At the HSE06 level, C_O-F complex near the a-SiO$_{2}$/a-InGaZnO$_{4}$ interface (5.4 Å into the amorphous InGaZnO4 from interface 1) (remark: one site in one model; includes a wider rearrangement of the stack; an unsure charge correction; not checked against measurements) shows a binding energy E$_{b}$ referenced to an isolated F atom, positive for a bound state, with the defect charge unchanged at +3 of 5.74 eV.
According to r²SCAN, an interfacial In dangling bond backed by two P and one O, with F added, in Al$_{2}$O$_{3}$ on In-terminated InP(001) (0.4 Å into the InP from interface 1, the upper cation-terminated (001) face of InP against Al2O3) (remark: one site in one model; the site was built around H, so may be tight; a lower structure may be missing; the passivant also bonds to other atoms; not checked against measurements) has a binding energy E$_{b}$ referenced to an isolated F atom, positive for a bound state, with the defect charge unchanged at 0 of 5.31 eV and a binding energy relative to an isolated F atom with the Fermi level at the conduction band minimum of InP (positive = bound) of 5.31 eV.
According to HISS, a nitrogen dangling bond with three Ga neighbours plus an added F atom, near the interface of an Al$_{2}$O$_{3}$ on GaN(0001) stack (1.3 Å into the GaN from interface 2, the N face, (000-1), of GaN against Al2O3) (remark: one site in one model; the site was built around H, so may be tight; a lower structure may be missing; the passivant doesn't stay bonded at the defect; the defect moves or rebonds away from this site; its depth differs with its charge; not checked against measurements) has a binding energy relative to an isolated F atom with the Fermi level at the conduction band minimum of GaN (positive = bound) of 4.09 eV.